Computed values

When the $\mathrm{F_{Te}}$ defect in B1 lead(II) telluride (growth conditions most conducive to defect formation) is calculated with r2SCAN+rVV10 with HSE06 band edges, the formation energy (charge +1, Fermi level at VBM) is 0.43 eV and the formation energy (charge -1, Fermi level at VBM) is 2.19 eV.
When the $\mathrm{P_{Cd}}$ defect in cadmium silicon phosphide chalcopyrite (growth conditions most conducive to defect formation) is calculated with r2SCAN with HSE06 band edges, the formation energy for E$_F$ in the middle of the band gap is 2.13 eV.
When Ga on Sc's site in Sc3GaO6 (R-3) is calculated with DD-RSH-CAM, the transition level ε(+2/0) measured from the VBM is 1.81 eV and the transition level ε(+2/0) measured down from the CBM is 6.01 eV.
We ran r2SCAN+rVV10 with HSE06 band edges on the $\mathrm{Br_{S}}$ defect in GaS (gallium(II) sulfide) (#187) (Wyckoff 2i, x = 2/3, y = 1/3, z = 0.15) and found that its number of unpaired electrons in the +1 charge state is 0.00, its number of unpaired electrons in the 0 charge state is 1 and its number of unpaired electrons in the -1 charge state is 0.00.
When the (010) surface of Y2Cu(SO4)2(TeO3)2 (P-1) (ending in O over O and Te, from the bulk band edges) is calculated with r²SCAN, the E$_{vac}$ − E$_{VBM}$ is 6.83 eV.
We ran r2SCAN+U on the neutral $\mathrm{v_{Sr}}$ defect in VSrO$_3$ (#11) (μ_Sr at the Sr-rich limit) and found that its total moment difference (final − initial) is -2 μ_B.
When the $\mathrm{H_{i}}$ defect in AlGaO$_3$ (#155) is calculated with HSE06, the transition level ε(+1/-1) measured from the VBM is 5.17 eV and the transition level ε(+1/-1) measured down from the CBM is 0.86 eV.
We ran r2SCAN+rVV10 with HSE06 band edges on the $\mathrm{F_{O}}$ defect in C$_8$H$_7$KO$_2$S (#14) (4e (0.1, 0.06, 0.66)) (remark: further charges may be stable) and found that its number of unpaired electrons in the +1 charge state is 0.00 and its number of unpaired electrons in the 0 charge state is 1.
We ran r2SCAN with HSE06 band edges on the $\mathrm{N_{O}}$ defect in ordered Hf$_{0.875}$Zr$_{0.125}$O$_2$ (#2) (Wyckoff 2i, at 0.39 0.85 0.98 in direct coordinates) (remark: further charges may be stable) and found that its transition level ε(0/-1) measured from the VBM is 1.47 eV and its transition level ε(0/-1) measured down from the CBM is 4.12 eV.
When Si on Hf's site next to a vacancy of Hf in monoclinic HfO2 (P21/c) is calculated with HSE06 (remark: Si_Hf–v_Hf can rearrange into a lower defect), the E$_{bind}$ ($\mathrm{Si_{Hf}}^{×}$ + $\mathrm{V_{Hf}}$′′′ → ($\mathrm{Si_{Hf}}$-$\mathrm{V_{Hf}}$)′′′, energy cost of separating the pair) is 2.25 eV.
We ran HSE06 on the (10$\bar{1}$2) surface of VSnMnF$_6$ (#163) (terminated by 2 F, with 2 F and MnV beneath, from the bulk band edges) and found that its E$_{vac}$ − E$_{CBM}$ is 1.97 eV.
We ran r2SCAN with HSE06 band edges on Ge on B's site in calcite-type ScBO3 (R-3c) (in the growth that favours it most) (remark: further charges may be stable) and found that its formation energy (charge +1, Fermi level at VBM) is -1.88 eV, its formation energy (charge 0, Fermi level at VBM) is 2.72 eV and its formation energy (charge -1, Fermi level at VBM) is 6.91 eV.
We ran r²SCAN on the (10$\bar{1}$1) surface of ordered Sr$_{0.25}$Ca$_{0.75}$Mg$_2$ (#160) (Sr-terminated, with 3 Mg beneath) and found that its E$_{vac}$ − E$_F$ is 2.99 eV.
We ran r2SCAN with HSE06 band edges on the $\mathrm{In_{Bi}}$ defect in In$_5$Bi$_3$S$_{12}$ (#12) (Wyckoff 4i, at 0.45 0 0.29 in direct coordinates) (remark: further charges may be stable) and found that its zero-phonon line energy E$_{ZPL}$ for capture of a hole by the defect with charge -2 is 1.66 eV, its relaxation energy for hole capture in charge state -2 is 0.45 eV, its average phonon energy ⟨ħω⟩ for hole trapping at a defect of charge -2 is 22 meV, its lower bound on the electron–phonon coupling strength (Huang–Rhys S) for hole capture at defect charge -2 is 20.2, its classical hole capture barrier (q = -2) is 0.81 eV and its peak photon energy emitted if hole capture by the -2 charge state is radiative is 1.20 eV.
We ran r²SCAN on the (10-10) surface of ZrV6P4 (P-6m2) (ending in 2 P over V and, on the other side, ending in V over 2 V) and found that its mean surface energy γ is 1.99 J m-2 and its tensile surface stress averaged over both faces and all in-plane directions is 0.5 N/m.
When Ag in dilute solid solution in η-carbide-type Cu$_3$Ti$_3$O is calculated with r²SCAN (remark: it replaces Cu; with a chemical potential of -0.02 eV for the replaced atom), the ΔH$_{sol}$ (elemental solute reference) is 0.70 eV.
We ran r²SCAN on the (100) surface of Yb2(C2O4)(HPO3)2·4H2O (P-1) (ending in OH (out of OH2) over H (out of OH2) and O) and found that its O surface-atom displacement along the outward normal, referenced to the slab center is -0.07 Å and its H surface-atom displacement along the outward normal, referenced to the slab center is -0.25 Å.
We ran r²SCAN on double perovskite Mn$_2$LaBaO$_6$ and found that its volume is 11.9 Å3/atom.
We ran HSE06 on the $\mathrm{Mg_{Al}}$ defect in Al$_3$CuAs$_2$Se$_2$ (#115) (Wyck. 2f, x/a = 0.5, y/b = 0.5, z/c = 0.25) and found that its transition level ε(0/-1) measured from the VBM is 0.14 eV and its transition level ε(0/-1) measured down from the CBM is 1.89 eV.
We ran r²SCAN on the (201) surface of LaS2 (Pnma) (ending in S over S and 2 S, from the bulk band edges) and found that its E$_{vac}$ − E$_{VBM}$ is 4.83 eV.
When Se vacancy in Bi3InSn2Se8 (C2/m) (site 4i at 0.12 0 0.46, in the growth that favours it most) is calculated with r2SCAN+rVV10 with HSE06 band edges (remark: further charges may be stable), the formation energy (charge +2, Fermi level at VBM) is 0.06 eV, the formation energy (charge +1, Fermi level at VBM) is 0.70 eV and the formation energy (charge 0, Fermi level at VBM) is 1.35 eV.
We ran HSE06 on the $\mathrm{V_{N}}$ defect in WSr$_3$N$_4$ (#31) (Wyck. 2a, frac. coords. 0 0.82 0.14) (remark: further charges may be stable) and found that its transition level ε(+1/0) measured from the VBM is 2.50 eV and its transition level ε(+1/0) measured down from the CBM is 0.63 eV.
When the $\mathrm{V_{N}}$ defect in Al$_3$YN$_4$ (#8) (Wyck. 2a, frac. coords. 0.57 0 0.27) is calculated with DD-RSH-CAM (remark: further charges may be stable), the transition level ε(0/-1) measured from the VBM is 3.73 eV and the transition level ε(0/-1) measured down from the CBM is 0.57 eV.
We ran r2SCAN with HSE06 band edges on V on Sn's site in TiSn3O8 (Immm) (site 2b at 0 0.5 0.5) and found that its transition level ε(+1/0) measured from the VBM is 1.76 eV, its transition level ε(+1/0) measured down from the CBM is 2.00 eV, its transition level ε(0/-1) measured from the VBM is 2.80 eV and its transition level ε(0/-1) measured down from the CBM is 0.96 eV.